Calculated properties

| Compound | Symmetry | Case | Functional | Remark | Result |
|---|---|---|---|---|---|
| Ru | P63/mmc | Li migration by the vacancy mechanism, on Ru's site, paired with a vacancy of Ru | optB86b-vdW on r2SCAN geometries | not checked against measurements | migration energy for three-dimensional diffusion 1.88 eV; energy of the highest solute–vacancy exchange transition state above the lowest-energy solute–vacancy pair 0.63 eV; solute–vacancy binding energy (positive = attractive) 0.21 eV |
| the reaction Al(N(CH3)3)* → Al* + N(CH3)3* on Rh(111) precovered with 9.9 AlCl per nm² | - | 1.01 nm² cell | rev-vdW-DF2 | this method missed its lab check on clean surfaces' barriers; the layer rearranges into a higher form than its reference, and a lower one may exist; the saddle has no imaginary mode on a rigid slab; the surface itself rearranges | activation barrier for the back reaction starting from separately adsorbed products 1.06 eV |
| α-cristobalite SiO$_2$(101) with 4.9 single Si-OH groups per nm² | - | reaction Hf-O-H* + AlMe3 → Hf-O-AlMe2* + CH4 (next cycle's ligand exchange; following O-H* + HfCl4 → O-HfCl3* + HCl and then O-HfCl3* + H2O → O-HfCl2(OH)* + HCl and then O-HfCl2(OH)* + H2O → O-HfCl(OH)2* + HCl and then O-HfCl(OH)2* + H2O → O-Hf(OH)3* + HCl; the grafted Hf is bonded to one O and one OH of the surface), 1.63 nm² cell | r2SCAN+rVV10 | this method missed its lab check on barriers | surface reaction barrier from the adsorbed reactant, E$_{act}$ 0.69 eV; apparent barrier referenced to separated reactants -0.93 eV; reverse activation energy from the adsorbed products 1.44 eV; effective energy barrier including the desorption step (largest climb from any state to any later state) 0.69 eV |
| beta-SiC | - | B–B defect pair ($\mathrm{B_{C}}$–$\mathrm{B_{C}}$), in its lowest form at each charge | HSE06 | not checked against measurements | E(0/-1) - E$_{VBM}$ 1.19 eV; pressure coefficient of ε(0/-1) − E$_V$ 9 meV/GPa; pressure derivative of the (0/-1) level depth below the conduction-band minimum -11 meV/GPa |
| borophosphosilicate glass with a 3:2:14 molar ratio of boron to phosphorus to silicon (model composition Si$_{28}$B$_6$P$_4$O$_{75}$) | - | reaction P=O + NH3 → P(NH2)-OH of one molecule with one P=O bond, at one 1.45 Å bond picked as typical, with the attacked P bonded to O at 1.45, O at 1.56, O at 1.56 and O at 1.58 Å, and the double bond's O to 1 P | PBE0-D3(BJ) on r2SCAN+rVV10 geometries | the glass is a bond-switching model | computed zone-center band gap of the bare supercell before adding the molecule 7.63 eV; computed Γ–Γ gap of the periodic cell at the reactant-complex geometry 7.78 eV; computed band gap E$_g$ at Γ for the transition structure 6.79 eV; computed zone-centre energy gap of the cell at the product geometry 6.54 eV |
| wurtzite Al$_{0.67}$Sc$_{0.33}$N (0001) film sandwiched between short-circuited SrO-terminated SrIrO$_3$(001) electrodes | - | 8 cation planes thick, ordered alloy with zigzag chains of the rarer cation, cubic perovskite SrIrO3 strained to fit the film, single domain, polarity named as it started, planes counted from the interface that the polarization points away from | r2SCAN+rVV10 | not checked against measurements; the electrode is strained by up to 5.1%; the film didn't stay uniform, so its phase and any polarization are only the starting ones; an electrode reconstructed; an interface reacted | polar cation–anion offset (out of plane, cation plane no. 1) 0.18 Å; polar cation–anion offset (out of plane, cation plane no. 2) 0.39 Å; polar cation–anion offset (out of plane, cation plane no. 3) 0.40 Å; polar cation–anion offset (out of plane, cation plane no. 4) 0.39 Å; polar cation–anion offset (out of plane, cation plane no. 5) 0.38 Å; polar cation–anion offset (out of plane, cation plane no. 6) 0.39 Å |
| NiSi(010) (clean surface, Pnma indexing, b = shortest axis) | - | Cl atom (bonded to Mo, and to Ni of the surface) of intact adsorbed MoOCl4, coverage 0.89 per nm² | r2SCAN ΔSCF on r2SCAN+rVV10 geometries | not checked against measurements; the thin slab distorts; the surface is metastable, as it has a lower form; at best metastable, as a reacted form is lower | Cl 2p3/2 core-level shift (CLS) from Cl bound to Mo in gas-phase MoOCl$_4$ after conversion to the vacuum scale by adding the adsorbate-free surface's work function -2.76 eV; Cl 2p3/2 initial-state shift vs. Mo-bound Cl in MoOCl$_4$(g), adsorbate-free surface work function added -0.45 eV; Cl 2p3/2 BE shift due to final-state effects, referenced to Cl bound to Mo in MoOCl$_4$ vapor (WF of the adsorbate-free surface added to the BE) -2.31 eV |
| aqueous Zr–N bond cleavage by HF and H$_3$O⁺ in the Zr(OH)$_3$-NH$_2$ cluster model of an oxidized zirconium nitride surface | - | 3 further explicit waters, etchant at 1 mol/L, its parts already together, a path on which the metal first binds the new group | ωB97M-V/SMD//B3LYP-D4 | this method missed its lab check; includes the metal's uptake of water; the metal may hold too few waters | electronic complexation energy (reactant complex minus separated reactants) -214.3 kJ mol⁻¹; relative electronic energy of TS1 (Zr–F bond forming, separated reactants = 0) -191.2 kJ mol⁻¹; ΔE$_{el}$ of the intermediate vs. separated reactants (scissile bond intact, new non-aqua ligand on the metal) -256.4 kJ mol⁻¹; electronic energy of TS2 (Zr-N bond cleavage) relative to the separated reactants -219.3 kJ mol⁻¹; electronic energy of the exit-channel complex relative to the separated-reactant asymptote -261.6 kJ mol⁻¹ |
| hydroxylated α-Al$_2$O$_3$(0001) surface with 15.3 bridging OH groups per nm² | - | Al atom (in C2H6Al; bonded to 2 C, and to 2 O of the surface) of the adsorbed product of the step O-SiMe3* + Al2Me6 → O-Al2Me5* + SiMe4 (earlier: SiMe3(NMe2) binds at O-H and loses NMe2 as HNMe2), coverage 0.73 per nm² | HSE06 ΔSCF on r2SCAN+rVV10 geometries | its lab check passed, but had no case like this; its calibration, in a metal, may not carry over; the product may have lower forms | Al 2p3/2 BE (vs. E$_{vac}$ of the adsorbate-free surface, one-point calibration to experiment) 77.31 eV |
| Hf$_{0.5}$Zr$_{0.5}$O$_2$ (polar orthorhombic Pca2₁) doped with Ga on 12.5% of the cation sublattice and charge-balanced by vacancies on 3.12% of O sites | - | (111) film at 0% biaxial strain, one quasi-random Hf14Zr14Ga4O62 cell | r2SCAN+rVV10 | - | effective number of nearest neighbors of Ga 5.1; mean bond length at Ga sites 1.961 Å; effective number of nearest neighbors of Hf 6.4; mean bond length at Hf sites 2.117 Å; effective number of nearest neighbors of Zr 6.4; mean bond length at Zr sites 2.130 Å |
| clean Pt(111) surface | - | reaction Hf(NMe2)4 → C8H23HfN4* + H* (by C-H scission; Hf(NMe2)4 = tetrakis(dimethylamido)hafnium) at a full inhibitor layer of butanethiol (bound by BuSH → C4H9S* + ½ H2; 5.4 per nm²), less one molecule per cell,, 1.67 nm² cell, gas at 10 Pa | transition-state theory on optB88-vdW//r2SCAN+rVV10 | not checked against measurements; a product has no bond to the surface, and might desorb; an unconfirmed saddle; with estimated vibrations | log10 of the backward rate constant (s⁻¹) at 250 °C 6.7 |
| an O vacancy in a stack of amorphous Al2O3 between W(110) electrodes with 6.2 more O per nm² | - | 1.3 Å from the electrode's outer plane at interface 1, at a site bonded to 1 Al + 3 W, 8.8×10¹³ per cm² | PBEsol | one site in one model | Bader electrons gained by the electrode from the defect 1.08 |
| amorphous form of In$_2$O$_3$ | - | O atom (neighbours In at 2.02 Å (which has 4 O), In at 2.06 Å (6 O), In at 2.10 Å (5 O); 2.45 Å from the defect) at an O vacancy holding one H (charge +1; as H on metal; the missing O was bonded to 4 In; nearest metals In at 2.0 Å, In at 2.5 Å, In at 2.6 Å, In at 3.0 Å and In at 3.7 Å) | HSE06 on r2SCAN geometries | such values missed their lab check; a learned potential made the glass | ¹⁷O quadrupolar coupling constant C_Q 5.06 MHz; EFG asymmetry parameter η 0.33 |
| H-capped silicon (100)-(2×1) surface, one H on each atom of the dimers | - | reaction Hf(MeCp)2Me2 → Hf(MeCp)2Me* + Me* (opening one of the surface's Si-Si bonds; Hf(MeCp)2Me2 = dimethylbis(methylcyclopentadienyl)hafnium), 1.18 nm² cell, gas at 10 Pa | transition-state theory on ωB97M-V//r2SCAN+rVV10 | r2SCAN+rVV10 missed its lab check on sticking probabilities; a lower path may exist; a structure isn't fully relaxed; crowded by its periodic images; the product can fall back, so it assumes a further step that takes 1 s; with estimated vibrations | log10 of the net rate per site in s⁻¹ at 150 °C, for this reaction in the absence of competing ones -18.2; log10 of the net rate per site in s⁻¹ at 250 °C, for this reaction in the absence of competing ones -15.1; log10 of the net rate per site in s⁻¹ at 350 °C, for this reaction in the absence of competing ones -13.0; log10 of the net rate per site in s⁻¹ at 450 °C, for this reaction in the absence of competing ones -11.8 |
| clean Mo(110) surface | - | Si atom (in C3H9Si; bonded to 3 C, and to 3 Mo of the surface) of the adsorbed product of the step SiHMe3 → SiMe3* + H*, coverage 0.89 per nm² | RPBE ΔSCF on r2SCAN+rVV10 geometries | not checked against measurements; the product may have lower forms | core-level Si 2p3/2 binding-energy shift (relative to Si bonded to H and 3 C in gaseous SiHMe3, after adding the adsorbate-free surface's work function) -1.64 eV |
| the reaction CuH* + H* → Cu* + H2* on Al-terminated θ-CuAl2(001) | - | - | rev-vdW-DF2 | this method missed its lab check; the saddle is only one stage's, and another may be higher; a lower minimum lies just before the saddle; DFT didn't follow the whole path | ΔE‡ from the separately adsorbed reactants 0.65 eV |